Interstitial P (P_{i}) diffusion in TiAlN2 (I41/amd, no. 141) (at rest P takes a site of N and pushes that atom out) was studied in r2SCAN (remark: not checked against measurements; the small cell strains the interstitial, raising its energy; the small cell strains the saddle, raising its energy), where its migration barrier for diffusion within the (001) plane (without zero-point energy) equals 2.12 eV and its migration barrier for diffusion within the (001) plane (with zero-point energy) equals 2.10 eV.